DFT results

According to HSEsol, lanthanum at the hafnium position in zircon-type hafnium(IV) silicate (most stable configuration of each charge state) (remark: not checked against measurements) has a lowest principal value of the defect elastic dipole, q = -1, Fermi energy at the valence-band maximum (expansion positive) of 26.5 eV, a P_2 (principal elastic dipole components ordered P_1 ≤ P_2 ≤ P_3, positive = expansive), q = -1, E_F = E_VBM of 26.5 eV and a P_1 in the -1 charge state for E_F = E_v (elastic dipole principal values ordered P_1 ≥ P_2 ≥ P_3, positive for dilatation of the crystal) of 27.0 eV.